Computed values

DFT (r2SCAN) run on CdOsBr6 (R-3, #148) finished: cell volume per atom = 27 A^3/atom
DFT (r2SCAN) run on AgCuCd4 (C2/m, #12) finished: cell volume per atom = 18 A^3/atom
DFT (r2SCAN) run on Cu3VSSe3 (R3m, #160) finished: bulk modulus B = 42 GPa
SOGGA11-X run on LiAlO2 (I-42d), I-4 order finished: computed E_gap = 9.2 eV
DFT (PBEsol) run on V3Al (Cmcm, #63) finished: cell volume per atom = 13 A^3/atom
MACE-MPA-0 (machine-learned potential) run on LaAu2CdGa2 (P-3m1, #164), +3% uniaxial strain along [0001], other dimensions held finished: E_strain = 5.249 meV/atom, uniaxial stress (tension positive) = 2.444 GPa
r²SCAN+D4 run on C16H28CuN2O2 (C2/c, #15) (remark: doubtful) finished: orientationally averaged effective hole mass (harmonic average) = 5.975 m0
PBEsol+DMFT run on HfTi2S6 (C2/m, #12) finished: largest local d moment surviving at long times in the paramagnet = 0.031 Bohr magnetons, largest instantaneous d-electron local moment = 1.400 Bohr magnetons
DFT-LDA run on Rb2AgBr7 (I4/mmm) finished: cell volume per atom = 32 A^3/atom
DFT (r2SCAN) run on SrPdBr6 (R-3m, #166) finished: computed direct band gap = 0.509 eV
PET-OMat-S (machine-learned potential) run on KMg3CdP3 (Pmm2, #25) finished: formation energy per atom = -0.5 eV atom⁻¹
PET-MAD-S 1.6 (machine-learned potential) run on CaLaAlS4 (P21/m, #11) finished: cell volume per atom = 24 A^3/atom
r²SCAN+D3(BJ) run on C3H20N4S10 (Fmm2) finished: formation energy per atom = -0.2 eV atom⁻¹
DD-RSH-CAM run on Mg3SnSi2O8 (C2/m, #12) finished: computed direct band gap = 4.707 eV
DFT (PBEsol) run on γ′-Ni3Al (Pm-3m) finished: net magnetic moment μ = 0.2 μ_B/atom; vs measured: saturation moment per atom = 0.0575 μB (L12)
hybrid DFT (HSE06) run on LuCdSn2 (P4/nmm, #129) finished: N(E) within ~0.2 eV of EF = 0.401 states/eV per atom